{"compound": "orthorhombic Al₃Zn₅(110) slab", "space_group": "No. 65", "system": "top layer 2 Zn, then ZnAl and, on the other side, top layer ZnAl, then ZnAl and ZnAl", "method": "DFT (r2SCAN)", "surface energy averaged over both terminations [J/m^2]": 0.85, "half the trace of the mean surface stress tensor (tensile positive) [N/m]": 1.5}
{"compound": "orthorhombic C₂Cr₃(001) slab", "space_group": "No. 63", "system": "top layer CrC, then Cr and, on the other side, top layer Cr, then C", "method": "DFT (r2SCAN)", "surface energy averaged over both terminations [J/m^2]": 2.18, "half the trace of the mean surface stress tensor (tensile positive) [N/m]": 0.7}